Simulation summary

Compound  System  Functional  Result
α-cristobalite SiO2(101) terminated by 4.9 non-geminal single silanol groups per nm²  reaction O-H* + SiMe3Cl + pyridine → O-SiMe3* + pyridine·HCl (first ligand exchange), 1.63 nm² slab cell  r2SCAN+rVV10  formed Si-O bond length in the final state (FS) 1.66 angstrom
(2×1)-reconstructed Si(100) carrying one H on every dimer atom  etch step (*Ge)(*Si)(*SiH)SiH + H2O2(g) → (*Ge)(*SiH)SiH(OH) + *Si(OH) (H2O2 breaking the Si-Si back bond; Ge in place of one of the site's Si neighbours), lateral cell area of 1.18 nm²  r2SCAN+rVV10  length of the new Si-O bond in the product (shorter of two) 1.68 Å; length of the new Si-O bond in the product (longer of two) 1.71 Å